Formula & Symmetry & Case & Functional & Remark & Result \\
\hline
Pd & Fm-3m & interstitial He, another low site, He next to 3 Pd, 1.42 Å from the nearest ideal Pd site & DFT-r2SCAN & not checked against measurements; run without spin, though r2SCAN would give the crystal moments & relative energy (above r2SCAN's most stable site, which has He next to 6 Pd; without zero-point energy) 0.10 eV \\
tantalum nitride (Ta4N5) & I4/m & hydrogen interstitial, alternative low-energy site, H coordinated by 1 N, 1.22 Å from the nearest ideal N position & PBEsol on rescaled r²SCAN geometries & not checked against measurements & relative energy (above r2SCAN's most stable site, which has H next to 1 N; without zero-point energy) -0.06 eV \\